DFT results

- Nb2WMoTe8 (Pmm2): PBEsol (remark: doubtful: it includes the strain energy of another functional's geometry) ΔE$_{f}$ -0.25 eV atom⁻¹
- TaRu (P4/mmm), started as P4/mmm: PET-OMAD-S (machine-learned potential) ΔE$_{f}$ -0.31 eV atom⁻¹
- ZrTi3O8 (P2/m): TPSS (remark: doubtful: it includes the strain energy of another functional's geometry) ΔE$_{f}$ -3.10 eV atom⁻¹
- MoRe (Pm$\bar{3}$m): PET-OMAD-S (machine-learned potential) ΔE$_{f}$ 0.09 eV atom⁻¹
- Cu2ZnSiSe4 (I-4): LDA ΔE$_{f}$ -0.39 eV atom⁻¹
- Ag$_{3}$SBr (R3): LDA ΔE$_{f}$ -0.24 eV atom⁻¹
- LiGaO$_{2}$ (P4/mmm): LDA ΔE$_{f}$ -2.16 eV atom⁻¹
- Cu3Zn2Al (P4/mmm): PET-OMat-S (machine-learned potential) ΔE$_{f}$ -0.14 eV atom⁻¹
- B4N3As (P-6m2): r2SCAN+D3(BJ) ΔE$_{f}$ 0.18 eV atom⁻¹
- Ge3S2Te (I4/mmm): LDA ΔE$_{f}$ -0.18 eV atom⁻¹
- Tm$_{4}$CrGa$_{6}$Sn$_{6}$ (Im$\bar{3}$m): PBE ΔE$_{f}$ -0.34 eV atom⁻¹
- Mg2CdO3 (Immm): SevenNet-l3i5 (machine-learned potential) ΔE$_{f}$ -2.07 eV atom⁻¹
- ReNb₂WS₈ (#25): r2SCAN+rVV10 (remark: doubtful: it includes the strain energy of another functional's geometry) ΔE$_{f}$ -1.07 eV atom⁻¹
- TaNb$_{2}$HfC$_{3}$ (R3m): MACE-MPA-0 (machine-learned potential) ΔE$_{f}$ -0.64 eV atom⁻¹
- MnFe$_{2}$Pd$_{4}$Ni$_{5}$ (Pmm2): MACE-MPA-0 (machine-learned potential) ΔE$_{f}$ -0.10 eV atom⁻¹
- WReS$_{4}$, 2D sheet: r2SCAN (remark: doubtful: it includes the strain energy of another functional's geometry) ΔE$_{f}$ -0.60 eV atom⁻¹